{"compound": "KNa₂FeO₃ (001) surface", "space_group": "Pnma, No. 62", "system": "outermost layer 2 Na, subsurface O", "method": "r2SCAN+U", "surface energy [J/m²]": 1.01}